{"formula": "Mo2TaNbAs6", "sg": "Cm", "xc": "PBEsol", "density of states N(E) averaged over approximately E_F ± 0.4 eV [states/eV per atom]": 0.454, "ΔH_mix relative to MoNbAs3 (C2/m) and MoTaAs3 (C2/m) [meV/atom]": -0.018}
{"formula": "Sr2Ir2GaSi", "sg": "P4mm, #99", "xc": "r²SCAN+D3(BJ)", "density of states N(E) averaged over approximately E_F ± 0.4 eV [states/eV per atom]": 0.435}